La₂TiScO₆ in P4/mmm, #123 / DFT (LDA) / density of states within about 0.2 eV of the Fermi level: 0.367 states/eV per atom
PbSi₅Ge₆ in C2, #5 / SevenNet-l3i5 (machine-learned potential) / lowest optical phonon at the zone centre (negative if imaginary): 65.29 cm⁻¹
YIn₂AlN₄ in I4/mmm, #139 / DFT-PBE / lowest optical phonon at the zone centre (negative if imaginary): -296.1 cm⁻¹
PdSnSb₂ in R3m, #160 / DFT-PBEsol / lattice constant a: 4.237 Å / lattice constant c: 23.11 Å / density: 6.500 g/cm³ / mean distance to the nearest neighbour: 2.651 Å / shortest distance from Pd to its first shell of neighbours: 2.587 Å / longest distance from Pd to its first shell of neighbours: 2.614 Å
CsNaI2 in P-3m1 / DFT (r2SCAN) / hole mass (harmonic mean over directions): 1.048 m_e
Pb₂Bi₂Te₅ in P-3m1, #164 / r²SCAN+rVV10 / lowest optical phonon at the zone centre (negative if imaginary): 23.40 cm⁻¹
BiSBr, sheet, -0.75% biaxial strain in its plane / DFT-PBEsol (remark: doubtful: the k-points may have missed a band edge, or a crossing of bands) / ionization energy: 6.64 eV
HfTiV2O8 in Cmm2, -1% biaxial strain in the (010) plane / DFT (r2SCAN) / longest distance from V to its first shell of neighbours: 2.004 Å / strain normal to the (010) plane: 0.505 %
Bi2IrMnO6 in P4mm / revPBE / density of states within about 0.2 eV of the Fermi level: 0.363 states/eV per atom / spin polarisation near the Fermi level: 22.22 % / largest spin moment on one atom: 3.446 μB
Ge₂SSe in Pmn2₁, #31 / rVV10 (remark: without LO-TO splitting) / top optical phonon: 287 cm-1
La2NiGe3 in P6/mmm / DFT-PBE / net moment: 0.00 μB/atom
NaBiTe₂ in R-3m, #166 / DFT-PBE / volume: 33.7 Å³/atom
NaZnVF₆ in P4₂nm, #102 / PBE+U / volume: 12.9 Å³/atom
ZrCoAuIn in P4mm, #99 / DFT-PBE / density: 10.55 g/cm³ / mean distance to the nearest neighbour: 2.788 Å / lattice constant a: 3.283 Å / lattice constant c: 6.742 Å / mean distance from the Co site to its 9 nearest neighbours: 2.813 Å
YSc2AlN4 in I4/mmm / DFT-PBEsol / volume: 11.4 Å³/atom
NaCu₃O₂ in R-3m, #166 / PBE+D3(BJ) (remark: doubtful: it includes the strain energy of another functional's geometry) / energy of formation: -0.55 eV/atom
ScGa₃Al₂As₆ in P3m1, #156 / DFT (r2SCAN) / mean electron mass: 0.59 m_e
WRe in Cmmm, #65, (100) in-plane biaxial strain of -2% / SevenNet-l3i5 (machine-learned potential) / lowest optical phonon at the zone centre (negative if imaginary): 60.02 cm⁻¹
ScGaGeSiO₇ in P1, #1, (001) in-plane biaxial strain of -1% / hybrid DFT (HSE06) / computed band gap: 5.90 eV
Cs₂NaAlCl₆ in Fm-3m, #225, (001) in-plane biaxial strain of -2% / PBE+D3(BJ) / volume: 26.3 Å³/atom
CoCu in P6₃/mmc, #194 / EAM (force field) / volume: 11.5 Å³/atom
Na₂Li₂OS in R-3m, #166 / r²SCAN+D3(BJ) / computed band gap: 2.45 eV
In₂GaAlO₆ in Cm, #8 / DFT (LDA) / hole mass (harmonic mean over directions): 2.521 m_e
FeNi₂O₄ in Fd-3m, #227 / SevenNet-0 (machine-learned potential) / volume: 10.4 Å³/atom